DFT results

Si(CF3) + H channel of gas-phase SiH(CF3) dissociation by PBE0-D3(BJ)//ωB97X-D3(BJ) (remark: not checked against measurements) => bond dissociation energy at 0 K 3.10 eV
gas-phase reaction Ti(MeCp)(NH2)3 → Ti(MeCp)(NH2)2 + NH2 by PBE0-D3(BJ) (remark: not checked against measurements) => bond dissociation enthalpy at 298 K 301.9 kJ/mol, reaction entropy at 298 K and 1 bar 165 J/(mol K)
Mo at the Σ3 symmetric tilt boundary with (112) boundary plane and [1-10] tilt axis in fcc Rh, areal solute density 1/0.71 nm⁻² by RPBE (remark: only its sign in r2SCAN was checked against measurements) => Rice-Wang change in the work of separation per solute atom (negative if embrittling) (solute left where the cleavage finds it) 0.24 eV
Nb(CH3O)5 adsorbed on Si-terminated NbSi2(10-12) by optB88-vdW//rev-vdW-DF2 (remark: the same calculation in rev-vdW-DF2 missed its lab check on binding energies) => harmonic free energy of adsorption at 10 Pa (200 °C) -0.63 eV, harmonic free energy of adsorption at 10 Pa (300 °C) -0.25 eV, harmonic free energy of adsorption at 10 Pa (400 °C) 0.12 eV